DFT results

Formula	Space group	System	Method	Result	observed
rhombohedral Cd2Ba3O3S2	#160	anion: S	r²SCAN	ΔE_rxn for hydrolytic decomposition yielding H2S -0.05 eV per H₂O	-
cubic CoFeP	#216	-	r²SCAN	maximum local moment m_max 1.73 Bohr magnetons; saturation magnetisation μ_0M_s 0.00 T; magnitude of the spin polarization at the Fermi level 0.0 %; min(E_non-FM) − E_FM -14.2 meV per magnetic atom	-
monoclinic CuNa2F4	#14	-	GGA-PBE	ΔH_f -2.2 eV atom⁻¹	-
tetragonal CuKO	#139	-	an optimally tuned hybrid (PBE-based)	tuned short-range Fock exchange fraction α 25.4 %; mean-square spread of the Wannier orbital chosen for optimal tuning 1.87 Å²	-
LiThI4	P-1	-	r2SCAN+rVV10	volume 36 Å3/atom	-
rhombohedral Fe5LiO8	#166	-	HSE	theoretical band gap 2.4 eV	Li0.5Fe2.5O4 (alloy): optical gap = 2.4 eV (absorption edge, (111) epitaxial film on sapphire)
RaBa2Br6	P-62m	-	HSE	theoretical band gap 5.0 eV	-
triclinic TaSbI2F6	#2	spin-unpolarized	r2SCAN+rVV10	ΔH_f -2.5 eV atom⁻¹	-
Ni2F5	C2/c	-	GGA-PBE	magnetic moment 0.0 Bohr magnetons per atom	-
orthorhombic Sc4N2S3	#52	-	r²SCAN	ΔH_f -2.1 eV atom⁻¹	-
hexagonal AlBeLiO3	#186	-	r²SCAN	volume 8 Å3/atom	-
rhombohedral CrKO2	#166	-	r2SCAN+U+rVV10	maximum local moment m_max 2.46 Bohr magnetons; saturation magnetisation μ_0M_s 0.00 T; min(E_non-FM) − E_FM -5 meV per magnetic atom	-
orthorhombic Lu2O3	#62	-	HSE	magnetic moment 0.0 Bohr magnetons per atom	-
rhombohedral PtCdCl6	#148	-	r2SCAN+rVV10	calculated density 4.80 g cm⁻³; energy relative to the most stable decomposition products 19 meV atom⁻¹; E_coh 2.83 eV atom⁻¹	-
Mg2NiCo2O5	P-1	-	r2SCAN+U	volume 9 Å3/atom	-
monoclinic VFeF6	#14	-	r²SCAN	volume 13 Å3/atom	-